Computed values

When the reaction Si-O + H2 → Si-H + H-O of one molecule with one Si-O bond in amorphous fluorinated silicon oxide (SiOF) with 7 at.% fluorine (simulation cell Si$_{36}$F$_{8}$O$_{68}$) (at one 1.62 Å bond picked as typical, with the attacked Si bonded to 4 O, and the leaving O to 2 Si at an angle of 142° to the bond, with the molecule beside it, before it reacts) is calculated with r²SCAN+rVV10 (remark: the glass is a bond-switching model), the net charge on the attacked Si by Bader partitioning is 3.28 e, the Bader charge on the leaving O atom is -1.63 e, the Bader charge of the molecule's attacking hydrogen is -0.02 e and the q$_{Bader}$(transferred H) is 0.03 e.
We ran r²SCAN+rVV10 on the reaction Si-O + NH3 → Si-NH2 + H-O of one molecule with one Si-O bond in amorphous SiO2 (at one 1.63 Å bond picked as typical, with the attacked Si bonded to 4 O, and the leaving O to 2 Si at an angle of 125° to the bond, before the molecule comes) (remark: a learned potential made the glass) and found that its net charge on the attacked Si by Bader partitioning is 3.27 e and its Bader charge on the leaving O atom is -1.63 e.
When the reaction Si-N + H2O → Si-OH + H-N of one molecule with one Si-N bond in amorphous phase of Si$_{2}$N$_{2}$O (at one 1.75 Å bond picked as typical, with the attacked Si bonded to 4 N, and the leaving N to 3 Si at angles of 90° and 151° to the bond, with the molecule beside it, before it reacts) is calculated with r²SCAN+rVV10 (remark: a learned potential made the glass; other bonds change too), the net charge on the attacked Si by Bader partitioning is 3.11 e, the Bader charge on the leaving N atom is -2.29 e, the q$_{Bader}$(O of the molecule) is -1.39 e and the q$_{Bader}$(transferred H) is 0.66 e.
When the reaction Si-H + HBr → Si-Br + H2 of one molecule with one Si-H bond in a-SiCN:H (39 at.% H, Si$_{36}$N$_{22}$C$_{28}$H$_{54}$) (at one 1.49 Å bond picked as typical, with the attacked Si bonded to 2 H and 2 C, and the leaving H to 1 Si, with the molecule beside it, before it reacts) is calculated with r²SCAN+rVV10 (remark: the glass is a bond-switching model), the net charge on the attacked Si by Bader partitioning is 2.70 e, the Bader charge on the leaving H atom is -0.66 e, the q$_{Bader}$(Br of the molecule) is -0.18 e and the q$_{Bader}$(transferred H) is 0.16 e.
We ran r²SCAN+rVV10 on the reaction Si-C + NH3 → Si-NH2 + H-C of one molecule with one Si-C bond in organosilicate glass (SiCOH) with CH2 as a quarter of its bridges (modelled as Si32C16O48H32) (at one 1.88 Å bond picked for a low transition state, with the attacked Si bonded to 1 O and 3 C, and the leaving C to 2 H and 2 Si at angles of 103°, 112° and 120° to the bond, at the transition state) (remark: the glass is a bond-switching model) and found that its net charge on the attacked Si by Bader partitioning is 2.96 e, its Bader charge on the leaving C atom is -1.21 e, its q$_{Bader}$(N of the molecule) is -1.51 e and its q$_{Bader}$(transferred H) is 0.53 e.
When the reaction Si-H + NH3 → Si-NH2 + H2 of one molecule with one Si-H bond in hydrogenated amorphous silicon carbonitride (SiCN:H) with 21% H (modelled as Si46N32C26H28) (at one 1.49 Å bond picked for a low transition state, with the attacked Si bonded to 1 H and 3 N, and the leaving H to 1 Si, in the product) is calculated with r²SCAN+rVV10 (remark: the glass is a bond-switching model), the net charge on the attacked Si by Bader partitioning is 3.09 e and the q$_{Bader}$(N of the molecule) is -1.64 e.
When the reaction Si-O + H2 → Si-H + H-O of one molecule with one Si-O bond in Si$_{30}$C$_{10}$O$_{55}$H$_{30}$ supercell representing OSG (SiCOH) with 1 terminal methyl per 3 Si (at one 1.61 Å bond picked as typical, with the attacked Si bonded to 4 O, and the leaving O to 2 Si at an angle of 132° to the bond, in the product) is calculated with r²SCAN+rVV10 (remark: the glass is a bond-switching model), the net charge on the attacked Si by Bader partitioning is 3.12 e, the Bader charge on the leaving O atom is -1.48 e, the Bader charge of the molecule's attacking hydrogen is -0.65 e and the q$_{Bader}$(transferred H) is 0.66 e.
We ran r²SCAN+rVV10 on the reaction Si-CH3 + H2O → Si-OH + CH4 of one molecule with one Si-CH3 bond in amorphous organosilicate dielectric (SiCOH) averaging 0.67 methyl groups per silicon atom (simulated as Si$_{27}$C$_{18}$O$_{45}$H$_{54}$) (at one 1.83 Å bond picked for a low transition state, with the attacked Si bonded to 3 O and 1 C, and the leaving C to 3 H and 1 Si at angles of 111°, 111° and 111° to the bond, before the molecule comes) (remark: the glass is a bond-switching model) and found that its net charge on the attacked Si by Bader partitioning is 3.15 e and its Bader charge on the leaving C atom is -0.69 e.
We ran r²SCAN+rVV10 on the reaction Si-O + H2O → Si-OH + H-O of one molecule with one Si-O bond in amorphous phase of Hf$_{2}$Si$_{2}$O$_{5}$N$_{2}$ (at one 1.7 Å bond picked as typical, with the attacked Si bonded to 3 O and 1 N, and the leaving O to 2 Si and 1 Hf at angles of 121° and 127° to the bond, before the molecule comes) (remark: a learned potential made the glass) and found that its net charge on the attacked Si by Bader partitioning is 3.20 e and its Bader charge on the leaving O atom is -1.63 e.
We ran r²SCAN+rVV10 on the reaction Si-N + HF → Si-F + H-N of one molecule with one Si-N bond in amorphous Si$_{40}$O$_{40}$N$_{18}$C$_{10}$H$_{14}$ cell representing SiOCN with 11 at.% H (at one 1.72 Å bond picked as typical, with the attacked Si bonded to 2 O and 2 N, and the leaving N to 3 Si at angles of 122° and 127° to the bond, before the molecule comes) (remark: the glass is a bond-switching model) and found that its net charge on the attacked Si by Bader partitioning is 3.18 e and its Bader charge on the leaving N atom is -2.30 e.
We ran r²SCAN+rVV10 on the reaction Si-O + HF → Si-F + H-O of one molecule with one Si-O bond in borosilicate glass with four B to 15 Si (modelled as Si30B8O72) (at one 1.61 Å bond picked as typical, with the attacked Si bonded to 4 O, and the leaving O to 2 Si at an angle of 148° to the bond, with the molecule beside it, before it reacts) (remark: the glass is a bond-switching model) and found that its net charge on the attacked Si by Bader partitioning is 3.28 e, its Bader charge on the leaving O atom is -1.63 e, its q$_{Bader}$(F of the molecule) is -0.78 e and its q$_{Bader}$(transferred H) is 0.74 e.
When the reaction Si-Si + HF → Si-F + H-Si of one molecule with one Si-Si bond in Si-rich a-SiN:H with 13 at.% H (Si$_{52}$N$_{56}$H$_{16}$ model) (at one 2.41 Å bond picked as typical, with the attacked Si bonded to 1 H, 2 N and 1 Si, and the leaving Si to 3 N and 1 Si at angles of 107°, 110° and 111° to the bond, before the molecule comes) is calculated with r²SCAN+rVV10 (remark: the glass is a bond-switching model), the net charge on the attacked Si by Bader partitioning is 2.14 e and the Bader charge on the leaving Si atom is 2.39 e.
When the reaction Si-H + HF → Si-F + H2 of one molecule with one Si-H bond in amorphous hydrogenated silicon carbide (a-SiC:H) containing 42 at.% hydrogen (Si$_{40}$C$_{44}$H$_{60}$ model) (at one 1.49 Å bond picked for a low transition state, with the attacked Si bonded to H at 1.49, C at 1.85, C at 1.93 and C at 1.97 Å, and the leaving H to 1 Si, in the product) is calculated with r²SCAN+rVV10 (remark: the glass is a bond-switching model), the net charge on the attacked Si by Bader partitioning is 2.84 e and the q$_{Bader}$(F of the molecule) is -0.88 e.
When the reaction Si-OH + H2 → Si-H + H2O of one molecule with one Si-OH bond in amorphous SiO2 with one OH group to six Si (modelled as Si36O75H6) (at one 1.62 Å bond picked as typical, with the attacked Si bonded to 4 O, and the leaving O to 1 H and 1 Si at an angle of 116° to the bond, at the transition state) is calculated with r²SCAN+rVV10 (remark: the glass is a bond-switching model), the net charge on the attacked Si by Bader partitioning is 3.21 e, the Bader charge on the leaving O atom is -1.34 e, the Bader charge of the molecule's attacking hydrogen is -0.55 e and the q$_{Bader}$(transferred H) is 0.50 e.
When the reaction Si-O + HF → Si-F + H-O of one molecule with one Si-O bond in amorphous Si$_{28}$B$_{6}$P$_{4}$O$_{75}$ (BPSG, 3 B : 2 P : 14 Si) (at one 1.61 Å bond picked as typical, with the attacked Si bonded to 4 O, and the leaving O to 2 Si at an angle of 137° to the bond, before the molecule comes) is calculated with r²SCAN+rVV10 (remark: the glass is a bond-switching model), the net charge on the attacked Si by Bader partitioning is 3.27 e and the Bader charge on the leaving O atom is -1.63 e.
When the reaction Si-O + H2O → Si-OH + H-O of one molecule with one Si-O bond in amorphous phase of La$_{2}$Si$_{2}$O$_{7}$ (at one 1.59 Å bond picked as typical, with the attacked Si bonded to 4 O, and the leaving O to 1 Si and 2 La at angles of 95° and 119° to the bond, before the molecule comes) is calculated with r²SCAN+rVV10 (remark: a learned potential made the glass), the net charge on the attacked Si by Bader partitioning is 3.22 e and the Bader charge on the leaving O atom is -1.52 e.